Calculated properties

## Be4CdTe5 in I-4m2, +1.6% uniaxial strain along [001]
r2SCAN results
strain energy: 1.365 meV/atom
stress along the uniaxial loading direction (positive for tension): 1.111 GPa

## zinc-blende ZnTe, +2.25% biaxial strain in the (111) plane
PBEsol results
strain energy: 8.437 meV/atom
average in-plane stress (tensile positive): 2.168 GPa

## 2H-tungsten disulfide, +0.75% uniaxial strain along [11-20]
r2SCAN+rVV10 results
strain energy: 0.734 meV/atom
stress along the uniaxial loading direction (positive for tension): 1.761 GPa

## Cu2Ga2SeTe3 in C2, -3.6% biaxial strain in the (001) plane
PBEsol results
strain energy: 20.09 meV/atom
average in-plane stress (tensile positive): -3.593 GPa

## NiRh5 in P4/mmm, -2% uniaxial strain along [001]
MACE-MPA-0 (machine-learned potential) results
strain energy: 4.066 meV/atom
stress along the uniaxial loading direction (positive for tension): -4.599 GPa

## Ga4SSe3 in P63mc, +2.4% biaxial strain in the (0001) plane
rVV10 results
strain energy: 8.743 meV/atom
average in-plane stress (tensile positive): 2.227 GPa

## CdS4Se2Zn5 in P3m1, +2.25% shear strain between [0001] and [11-20]
Stillinger-Weber (force field) results
strain energy: 1.047 meV/atom
shear component of the stress tensor: 0.696 GPa

## Cd2Hg3Te5 in R3m, -2% biaxial strain in the (0001) plane
optB88-vdW results
strain energy: 5.616 meV/atom
average in-plane stress (tensile positive): -1.222 GPa